Computed values

Cr2MoVN4 (space group P3m1); PBEsol; K_0 369 GPa
Sr3CaRh6Mg2 (space group R3m); r²SCAN (remark: doubtful: the average over energy may be far from the value at the Fermi level itself, and can even change the other way); density of states within about 0.4 eV of the Fermi energy 0.829 states/eV per atom